Simulation summary

Formula; Space group; Functional; Remark; Formation energy per atom [eV per atom]
L10 MnNi; -; r²SCAN; -; -0.3
Zr-Ru-Zn compound Zr2RuZn; P4/mmm; PBEsol; -; -0.4
magnesium scandium oxide Mg2Sc6O; Fm-3m; MACE-MPA-0 (machine-learned potential); -; -0.7
Mg2GeSiAs4; I-4; LDA; -; -0.3
InB3N2As2; P3m1; PBEsol; -; 0.1
BaTl2As2; R-3m; HSE06; doubtful: it includes the strain energy of another functional's geometry; -0.5
titanium copper nitride Ti3CuN; P63/mmc; MS2; -; -0.7
CsZnI3; Cmc21; WC; doubtful: it includes the strain energy of another functional's geometry; -1.2
PbSn2Te2Se; C2; HSE06; doubtful: it includes the strain energy of another functional's geometry; -0.4
Ta-Zn-Al compound TaZnAl; P4/nmm; rMS-RPBEl; doubtful: it includes the strain energy of another functional's geometry; -0.1
HfRu2P2; I4/mmm; PBEsol; -; -0.9
Ag2HgGeS2Se2; C2; MACE-MPA-0 (machine-learned potential); -; -0.2
Ag2CdSnSTe3; Cm; HSE06; -; -0.3
yttrium carbide Y3C2; R-3m; r2SCAN+D3(BJ); -; -0.5
Ti-Nb-Ni-Pd compound Ti6Nb3NiPd2; Cmmm; LDA; doubtful: it includes the strain energy of another functional's geometry; -0.3
Ba-Sr-Na compound Ba2SrNa; P4mm; PET-MAD-S 1.6 (machine-learned potential); -; 0.0